First-principles data

| Compound | Method | Remark | ΔE of reaction with adsorbates at infinite separation [eV] |
|---|---|---|---|
| elementary step cyclo[C(CHCH₂)CHCHCHCH]* + O* -> cyclo[C(CHCH)CHCHCHCH]* + OH* on the Rh(211) surface | r2SCAN+rVV10//rev-vdW-DF2 | not checked against measurements; the slab's lower magnetic state isn't used | 0.02 |